Crystal, Case, Functional, Remark, Energetically favored charge state for a Fermi energy at the top of the bixbyite In2O3 valence band [e], Charge state of lowest formation energy with E_F at the CBM of In2O3 in the bixbyite structure [e]
C in place of O close to the boundary between an amorphous Al2O3 film and the underlying bixbyite-structure In2O3(001), 0.4 Å into the amorphous Al2O3 from interface 1, TASK, one site in one model; shallow levels aren't counted; the defect moves or rebonds away from this site; includes a wider rearrangement of the stack, 6, -2